Crystal & Space group & Theory & Result \\
\hline
Sn2CaN2 & R-3m, rhombohedral & rev-vdW-DF2 & volume 18.3 Å³/atom \\
BaSr3Mg2P4 & Cm & DFT (PBEsol) & total (electronic + ionic) dielectric constant 15.8 \\